First-principles data

CHfNTi [P4/mmm], under +0.5% of biaxial strain in the (001) plane (on the ordered crystal's own axes) | PBEsol | mean density of states in a window of roughly ±0.4 eV centred on EF: 0.292 states/eV per atom
Cd2SSe [R-3m], neutral Se-on-S antisite, 28-atom cell | PBE | avg. 1NN radial relaxation around the defect (+ outward, − inward): 0.065 Å | maximum change in position of a host atom: 0.068 Å